the (210) TaZrN surface (P4/nmm) was studied in r2SCAN+rVV10, where its work function equals 3.47 eV.
Within r2SCAN+rVV10, Ni3Fe4 (P-1) is found to have a density of 8.47 g/cm³, an energy above competing phases of 30 meV/atom, a cohesive energy of 4.98 eV/atom and a states at Fermi level of 0.68 per eV per atom.
V(Bi)^0 in ScBi3Se6 (P21/m) (Bi-rich limit) was studied in r2SCAN+rVV10, where its formation energy equals 1.70 eV.
Hg(Ga) in GaZn2CuTe4 (I-42m) was studied in the study of a defect (r2SCAN, against HSE06's band edges), where its defect's formation energy in mid-gap, under the growth that favours it equals -0.04 eV.
Within r2SCAN+U, Ba3HoCr4P8O32 (C2) is found to have a formation energy of -2.72 eV/atom.
the (100) A15 SnMo3 surface (Pm-3n) was studied in RPBE, where its adsorption energy of O by RPBE equals -1.31 eV, its adsorption energy of C by RPBE equals 1.73 eV and its adsorption energy of C less that of O by RPBE equals 3.04 eV.
DyAsTe (Pnma) was studied in r²SCAN (remark: 4f moments left out), where its magnetic moment equals 0.00 μB/atom.
As measured, Ca2Sb2O7 (Imma) has a band gap of 3.6 eV (powder). pyrochlore calcium pyroantimonate was studied in HSE06, where its calculated band gap equals 1.44 eV.
Within r²SCAN, Al19Fe5Y3 (Cmcm) is found to have a volume of 16.4 Å³/atom.
Cu3GeO4 (Pmn21) was studied in r²SCAN, where its volume equals 11.5 Å³/atom.
Within r2SCAN+U, W2CuGdO8 (P-1) is found to have a formation energy of -2.39 eV/atom.
Cu2GeSe2S (Imm2) was studied in r2SCAN+rVV10, where its shear modulus equals 30 GPa and its Young's modulus equals 79 GPa.
InAsTe3 (C2/m) was studied in HSE06, where its calculated least direct gap equals 1.18 eV and its calculated band gap with spin-orbit coupling equals 0.79 eV.
the (001) Te5O4F22 surface (I41/a) was studied in r2SCAN+rVV10, where its ionization potential equals 10.33 eV.
Within r²SCAN, GaCoHf (P-62m) is found to have a formation energy of -0.52 eV/atom.
Within PBEsol, the (110) Sn2Cu4Sr surface (I4/mcm) is found to have a work function of 2.67 eV.
Al2TeSe2 (I41md) was studied in HSE06, where its calculated band gap equals 3.31 eV.
The (010) surface of CdSiN2 (Pna21) was studied in r²SCAN, where its surface energy equals 1.91 J/m2.
Within r²SCAN, antiperovskite AlGd3C is found to have a largest atomic moment of 7.00 μB, a magnetisation of 0.00 T, a size of the spin polarisation at Fermi level of 0.00 % and a lead of parallel spins over the best other order of -14 meV per magnetic atom.
the (100) AlNi14Mn surface (P4/mmm) was studied in r²SCAN, where its surface energy equals 2.46 J/m2.
Within r²SCAN, the (30-31) Pt5Er surface (P6/mmm) is found to have a work function of 4.64 eV.
Within r2SCANh, Ba16FeGe15Si16 (R3) is found to have a density of 4.93 g/cm³ and an energy above competing phases of 67 meV/atom.
Experiment gives Te (P3121) an ionisation energy of 4.9 eV (photoemission threshold). Within r2SCAN+rVV10, the (10-10) trigonal tellurium surface is found to have an ionization potential of 4.94 eV.
InMgPr (P-62m) was studied in r²SCAN, where its formation energy equals -0.54 eV/atom.